Computed values

formula	space group	functional	result
Cs₃Cd₂Br₃Cl₄	Immm	r²SCAN+rVV10	electron density-of-states effective mass 0.56 m_e; effective DOS Nc (T = 300 K) 1e+19 cm⁻³; splitting between the lowest and second-lowest conduction bands 1.31 eV; hole mass 2.3 m_e; valence band DOS mass 7.3 m_e; valence band effective density of states Nv at 300 K 5e+20 cm⁻³
Ba₂ZnBi₃	Pmm2	r²SCAN+rVV10	real part of the dielectric constant at a wavelength of 633 nm 3.5; imaginary part of the relative permittivity at 633 nm 14
NaRa₄Bi₃O₁₂	Im3̄m	r2SCAN	ΔE(VB1–VB2) 0.00 eV
SrMg₆Ga₄	P6̄m2	r2SCAN	interband ε2 at 3 eV 12; interband ε2 at 5 eV 2.5
C₆H₉Br₂IN₂	P1̄	r²SCAN+rVV10	H–N nearest-neighbor distance 1.01 Å; C–H nearest-neighbor distance 1.08 Å; C–N nearest-neighbor distance 1.34 Å; nearest-neighbour C–C distance 1.37 Å; H–Br nearest-neighbor distance 2.55 Å; I–Br nearest-neighbor distance 2.70 Å
LiLaTe₂	Pmmn	r²SCAN+rVV10	Li–Te nearest-neighbor distance 2.75 Å; La–Te nearest-neighbor distance 3.24 Å
Sc₄CoPt₃	I4/mmm	r2SCAN	ratio of absorption cross-section to particle volume for a small sphere suspended in water at wavelengths of 400 to 700 nm 24 μm²/μm³; ratio of absorption cross-section to particle volume for a small sphere suspended in water at wavelengths of 700 to 1350 nm 6.7 μm²/μm³
Hf₂IrIn	P4/mmm	r2SCAN	unscreened Drude plasma energy 3.55 eV; unscreened plasma energy (minimum over polarisation directions) 2.85 eV; energy of the lowest-lying plasmon 14.16 eV; absorptance averaged over the solar spectrum in the opaque limit 47 %; visible transmittance T_vis at a film thickness of 10 nm 22 %; spectral extent of optical hyperbolicity 0.00 eV
Pd₅Au₄Zn	P4/mmm	r2SCAN	worst-axis resistivity scaling figure of merit ρ0 × λ 16.3 ×10⁻¹⁶ Ω m²
RbNbSe₃	Cmc2₁	r²SCAN+rVV10	interband absorption edge 0.62 eV; absorptance averaged over the solar spectrum in the opaque limit 67 %; visible transmittance T_vis at a film thickness of 10 nm 46 %; spectral extent of optical hyperbolicity 0.00 eV; average interband contribution to Im(ε) in the 800–2500 nm range 4.3
BaSrSnSe₄	Ama2	r²SCAN+rVV10	absolute value of the nuclear quadrupole coupling constant of strontium 54.0 MHz; highest ν_NQR(Sr) 8.99 MHz; EFG Vzz (Sn) 3.02 ×10²¹ V/m²; electric field gradient asymmetry η at the tin nucleus 0.71
C₁₀H₁₆ClN₂S₄Sb	P1̄	r²SCAN+rVV10	H–C nearest-neighbor distance 1.09 Å; N–C nearest-neighbor distance 1.31 Å; C–S nearest-neighbor distance 1.70 Å; Sb–S nearest-neighbor distance 2.49 Å; H–Cl nearest-neighbor distance 2.65 Å